compound	space group	method	result
Ta3HfC2	P-3m1, No. 164	r2SCAN	mean imaginary part of the interband dielectric function from 800 to 2500 nm 26
Ag3Y	Pm-3n, No. 223	r2SCAN	Bader volume averaged over Y sites 15.1 Å3; Bader volume averaged over Ag sites 21.7 Å3
PdMg4Ca	Pmma, No. 51	r2SCAN	Bader volume averaged over Ca sites 17.4 Å3; Bader volume averaged over Mg sites 17.1 Å3; Bader volume averaged over Pd sites 55.1 Å3
PbIn2I2Br2	C2/m	r²SCAN+rVV10	hole effective mass at 11° from the a* axis 0.26 mₑ; effective mass of holes in the b direction 2.6 mₑ; m* of holes at 11° from the c-axis 3.0 mₑ